First-principles data

Within r²SCAN, the (N$_\text{O}$ + S$_\text{O}$) complex in beta-gallium oxide (O site (3 × Ga, 1.84–1.94 Å), q = +1) is found to have a Bader charge of O (mean over 2 atoms 3.6 Å from the defect's centre) of -1.30 e and a Bader charge of O (mean over 2 atoms 4.0 Å from the defect's centre) of -1.28 e.